{"formula": "SrRuIrGa2 intermetallic", "sg": "No. 119", "case": "(100) surface plane, 6.4 Å film", "xc": "r2SCAN+SOC", "work function [eV]": 3.92}
{"formula": "Cu8P", "sg": "I4/mmm", "case": "(100) surface, 7.6 Å film", "xc": "r²SCAN", "work function [eV]": 4.47}
{"formula": "zirconium aluminum silicide (Zr2AlSi2)", "sg": "No. 15", "case": "(010) surface plane, 7.8 Å film", "xc": "r²SCAN", "remark": "doubtful: the k-mesh, or the interpolation on it, may be too coarse", "work function [eV]": 3.78}
{"formula": "PtPd4Cu4", "sg": "I4/mmm", "case": "(001) surface, 3.7 Å film", "xc": "HSEsol", "work function [eV]": 4.89}
{"formula": "ThP2S6(100) surface", "sg": "No. 84", "case": "13.9 Å film", "xc": "r²SCAN", "work function [eV]": 5.62}
{"formula": "VNi2Te3", "sg": "P21/m", "case": "sheet, 2 layers", "xc": "LDA", "work function [eV]": 4.84}
{"formula": "ScO", "sg": "R-3m", "case": "(11-20) surface, 8.2 Å film", "xc": "WC", "work function [eV]": 2.01}
{"formula": "TiIrO4", "case": "(110) film, about 9 Å thick ({100} on the underlying tetragonal axes)", "xc": "r²SCAN", "work function [eV]": 6.85}